First-principles data

Calculations on layered hexagonal (held flat) AlN with Mg on 6.25% of the cation sites and compensating vacancies on 2.08% of the N sites (stress-free, one quasi-random Al45Mg3N47 cell) with GGA-PBEsol (remark: not checked against measurements) yield a unit-cell dimension a of 3.326 Å and a c lattice parameter of 4.143 Å.
Calculations on AlN with dual cation substitution by Mg (16.7%) and Hf (16.7%) in the layered-hexagonal (h-BN-type) phase, layers held planar (εxx = εyy = +2% referred to the wurtzite phase's (0001) plane, one SQS realization, Al₃₂Mg₈Hf₈N₄₈) with r²SCAN (remark: not checked against measurements) yield a unit-cell dimension a of 3.304 Å and a c lattice parameter of 4.429 Å.
Calculations on Sr-Sn co-doped wurtzite AlN with 25% Sr and 25% Sn on the cation sites (relaxed lattice parameters and positions (zero stress), one Al₂₄Sr₁₂Sn₁₂N₄₈ SQS, no configurational averaging) with HSE (remark: not checked against measurements) yield a unit-cell dimension a of 3.437 Å and a c lattice parameter of 5.391 Å.
Calculations on Lu-substituted GaN in the layered hexagonal phase, kept flat, with Lu at 33.3% cation-site occupancy (εxx = εyy = +3% referred to the wurtzite phase's (0001) plane, one SQS realization, Ga₃₂Lu₁₆N₄₈) with r²SCAN (remark: not checked against measurements) yield a unit-cell dimension a of 3.466 Å and a c lattice parameter of 4.802 Å.
Calculations on Gd-substituted GaN in the layered hexagonal phase, kept flat, with Gd at 33.3% cation-site occupancy (εxx = εyy = +1% referred to the wurtzite phase's (0001) plane, one SQS realization, Ga₃₂Gd₁₆N₄₈) with LDA (remark: not checked against measurements) yield a unit-cell dimension a of 3.407 Å and a c lattice parameter of 5.097 Å.
With LDA, we obtain for polar orthorhombic (Pca21) HfO2 with K on 6.25% of the cation sites and compensating vacancies on 4.69% of the O sites (stress-free, one quasi-random Hf30K2O61 cell) (remark: not checked against measurements; the polar phase is strongly distorted) a unit-cell dimension a of 5.158 Å, a b-axis lattice parameter of 4.993 Å and a c lattice parameter of 5.053 Å.
With r2SCAN+rVV10, we obtain for perovskite BaTiO3 with 1 Sr for Ba and 1 Hf for Ti in 8 formula units (one quasi-random cell, stress-free, space group R3m, pseudocubic axes a ≤ b ≤ c) (remark: not checked against measurements) a length of lattice vector a of 4.016 Å, a unit cell parameter b of 4.016 Å, a unit cell parameter c of 4.016 Å, a V_cell/Z of 64.78 Å3, a mean interoctahedral B–X–B bond angle of 173.1 degrees and a maximum deviation of the cell angles from 90° of 0.2 degrees.
With LDA, we obtain for layered hexagonal (held flat) GaN with Li on 8.33% of the cation sites and Hf on 16.7% of the cation sites (stress-free, one quasi-random Ga36Hf8Li4N48 cell) (remark: not checked against measurements) a unit-cell dimension a of 3.373 Å and a c lattice parameter of 4.556 Å.
Calculations on Pca21-phase ZrO₂ doped with 3.12% Y and 3.12% Gd (cation-site basis) and containing 1.56% compensating O vacancies (O-site basis) (relaxed lattice parameters and positions (zero stress), one Zr₃₀YGdO₆₃ SQS, no configurational averaging) with r2SCAN+rVV10 (remark: not checked against measurements) yield a unit-cell dimension a of 5.284 Å, a b-axis lattice parameter of 5.077 Å and a c lattice parameter of 5.112 Å.
With r²SCAN, we obtain for rock-salt GaN co-doped with 8.33 at.% Mg and 4.17 at.% Ta (cation basis) (relaxed lattice parameters and positions (zero stress), one Ga₄₂Mg₄Ta₂N₄₈ SQS, no configurational averaging) (remark: not checked against measurements) a unit-cell dimension a of 4.243 Å.
With LDA, we obtain for perovskite-phase BaTiO₃ with Ce occupying 1 of the Ti sites in 8 formula units (fully relaxed, R3m, pseudocubic setting, a ≤ b ≤ c) (remark: not checked against measurements) a length of lattice vector a of 4.016 Å, a unit cell parameter b of 4.016 Å, a unit cell parameter c of 4.016 Å, a V_cell/Z of 64.79 Å3, a mean interoctahedral B–X–B bond angle of 171.5 degrees and a maximum deviation of the cell angles from 90° of 0.2 degrees.
With LDA, we obtain for polar orthorhombic (Pca21) ZrO2 with La on 3.12% of the cation sites and V on 3.12% of the cation sites (stress-free, one quasi-random Zr30LaVO64 cell) (remark: not checked against measurements) a unit-cell dimension a of 5.235 Å, a b-axis lattice parameter of 5.029 Å and a c lattice parameter of 5.048 Å.